Computed values

r²SCAN+rVV10 shifted to the HSE06 gap gives tetragonal Rb$_4$SiSe$_4$ (space group No. 137) a refractive index at 589 nm (across c) of 2.03 and a refractive index at 589 nm (along c) of 2.02. DFT-r2SCAN gives monoclinic Sr$_3$Au$_3$Si (space group No. 12) a calculated band gap with spin-orbit coupling of 0.00 eV. DFT-r2SCAN predicts that InSbS4 (space group Imma) has an electrons per atom (filled shells, S 3p) of 4.5 and a band centre from the valence band top (filled shells, S 3p) of -2.24 eV. DFT-r2SCAN gives LaYInGa (space group P4mm) a field gradient Vzz (La) of -4.10 ×10²¹ V/m², a field gradient's asymmetry (La) of 0.00, a quadrupole coupling size (La) of 20.4 MHz, a highest NQR line (La) of 4.38 MHz, a field gradient Vzz (Y) of 2.22 ×10²¹ V/m² and a field gradient's asymmetry (Y) of 0.00.